DFT results

Cd₅HgTe₆ (100) (C2, No. 5), 6.9 Å film; Stillinger-Weber (force field); surface energy: 0.6 J/m2
CoPtCuAl5 (P4mm), (110) surface, 6.0 Å film; HSE12s (remark: doubtful: it includes the strain energy of another functional's geometry); surface energy: 1.3 J/m2
ordered Ba₀.₅Ca₀.₅S (112̄0) (P6₃/mmc, No. 194), 4.2 Å film; DFT (r2SCAN); surface energy: 0.6 J/m2
YIrSi₃ (100) (I4mm, No. 107), 6.2 Å film; hybrid DFT (HSE06) (remark: doubtful: it includes the strain energy of another functional's geometry); surface energy: 1.4 J/m2